| crystal | symmetry | method | result |
|---|---|---|---|
| Ag1 Ba2 P1 | No. 225 | r2SCAN+rVV10 | density 5.64 g/cm³; energy above competing phases 97 meV/atom; cohesive energy 3.58 eV/atom |
| As1 Ga1 Mg2 Se4 Zn2 | No. 160 | r²SCAN | density 4.41 g/cm³; cohesive energy 3.21 eV/atom |
| Hg1 Se2 | No. 15 | r2SCAN+rVV10 | density 7.22 g/cm³; cohesive energy 2.10 eV/atom; states at Fermi level 0.031 per eV per atom |
| Ba1 O7 P2 Pd1 | No. 15 | r2SCAN+rVV10 | density 4.49 g/cm³; energy above competing phases 49 meV/atom; cohesive energy 5.42 eV/atom |